Simulation summary

| Crystal | Space group | Functional | Result |
|---|---|---|---|
| C6N4S2Cl2 | P21/c | r2SCAN+rVV10 | ΔEf 0.17 eV/atom |
| Sn3O(PO4)3 | P21/m | r2SCAN | D(EF) 0.081 per eV per atom |
| InTi3Se6 | P-3m1 | r2SCAN+rVV10 | ΔEf -1.18 eV/atom |
| strontium manganese silicide (SrMn2Si2) | I4/mmm, #139 | r2SCAN | reflectivity (450 nm) 43 %; reflectivity (550 nm) 55 %; reflectivity (633 nm) 47 %; reflectivity (650 nm) 46 % |